Calculated properties

Compound  Symmetry  Method  Width of the hyperbolic frequency range [eV]  Average interband ε₂ between 800 and 2500 nm
PdCuSi  P4/nmm  r2SCAN  0.00  39
intermetallic Ba₂Ag₇Ga₂  C2/m  r2SCAN  0.00  46
Ba4AuIn2  I4/mmm  r2SCAN  0.00  29
La3MgCu3  Cmcm  r2SCAN  0.00  50
intermetallic Pd₈Cu  I4/mmm  r2SCAN  0.00  46
intermetallic Y₃NiAl₅  P6̄2m  r2SCAN  0.00  28
BaMg2ZnGe  I4mm  r2SCAN  0.00  15
intermetallic Au₄AlSn₅  C2/m  r2SCAN  0.00  59
intermetallic Ca₈MgRh₂  C2/m  r2SCAN  0.00  31
strontium palladium copper antimonide (SrPdCuSb₂)  I4̄m2  r2SCAN  0.00  17
intermetallic AgGa₂  P4/mmm  r2SCAN  0.00  34
intermetallic SrCu₂Zn  Pmmn  r2SCAN  0.10  17
intermetallic Sc₂MgNb  Cmmm  r2SCAN  0.00  39
intermetallic LaPd₂Cu  R3̄m  r2SCAN  0.00  28
Y₆As₂PSe₃  C2/m  r2SCAN  0.00  5.2
intermetallic Cu₅Ga  P6̄2m  r2SCAN  0.00  29
lanthanum hafnium nitride (La₃Hf₂N₆)  I4/mmm  r2SCAN  0.51  1.8
intermetallic Sc₄Pt₂Cu₃  P3̄m1  r2SCAN  0.00  46
intermetallic YAg₂Al₂  I4/mmm  r2SCAN  0.00  22
Am2Pd2Zn  Immm  r2SCAN  0.00  33
strontium magnesium copper germanide (Sr₂MgCu₃Ge₄)  P4̄m2  r2SCAN  0.00  29
intermetallic Y₂PdCu₃Al₄  P4̄m2  r2SCAN  0.00  31
intermetallic ScMg₃Pt₄  Pmma  r2SCAN  0.00  31
CuAgIn  Ima2  r2SCAN  0.00  54
TaV5Mo6  Immm  r2SCAN  0.00  34
intermetallic La₃Rh₇Au₂  R3̄m  r2SCAN  0.00  57
strontium nickel palladium germanide (SrNiPdGe₂)  I4̄m2  r2SCAN  0.00  18
Sc4PS2  Cmcm  r2SCAN  0.00  31
intermetallic Zr₇Bi₂  P6̄2m  r2SCAN  0.00  45
rhombohedral Cu₉S₅  -  r2SCAN  0.17  3.4
intermetallic YPd₆Ga₄  P6̄m2  r2SCAN  0.00  36
Ca2Cu  Pnma  r2SCAN  0.00  36